Computed values

Compound & Case & Theory & Remark & ¹⁷O quadrupolar coupling constant C_Q [MHz] & η$_{Q}$ \\
\hline
amorphous In-Zn oxide (In:Zn = 1:5) & O atom (bonded to 4 Zn; 3.05 Å from the defect) at an O vacancy (charge +2; the missing O was bonded to 4 Zn; nearest metals Zn at 2.1 Å, Zn at 2.5 Å, Zn at 2.6 Å, Zn at 2.7 Å and Zn at 3.7 Å) & DFT (r2SCAN) & such values missed their lab check; a learned potential made the glass; includes a lasting rearrangement of the glass & 1.97 & 0.61 \\